First-principles data

We ran r2SCAN+rVV10 on a ferroelectric Pca2_1 Hf₀.₅Zr₀.₅O₂(001) film sandwiched between Mo(110) electrodes under short-circuit conditions (8 cation planes thick, ordered alloy, bcc Mo strained to fit the film, abrupt single-domain model, polarization counted from cubic fluorite, with V in place of all the outermost cations and 1/2 O added for each outermost cation at its top interface, polarized away from the top interface) (remark: not checked against measurements; sensitive to spin) and found that its D at the film center is 46.2 μC/cm2.